First-principles data

HfGeS (P4/nmm, No. 129); r²SCAN; mass density: 9.02 g cm⁻³; energy relative to competing phases: -46 meV/atom; cohesive energy: 5.58 eV/atom; electronic density of states at the Fermi level N(E_F): 0.13 per eV per atom; vs expt.: density = 9.09 g/cm³ (tetragonal, X-ray density)
FeEu2H6 (Fm-3m, No. 225); r²SCAN; mass density: 6.34 g cm⁻³; energy relative to competing phases: -118 meV/atom; cohesive energy: 3.14 eV/atom
Hf7O8N4 (P-1, No. 2); r²SCAN+rVV10; mass density: 10.54 g cm⁻³; energy relative to competing phases: 41 meV/atom; cohesive energy: 7.79 eV/atom
AlNa3F6 (P21/c, No. 14); GGA-PBE; mass density: 2.83 g cm⁻³; energy relative to competing phases: -33 meV/atom; cohesive energy: 4.48 eV/atom; vs expt.: density = 2900 kg/m³, or 2.9 g/cm³ (cryolite, 298 K)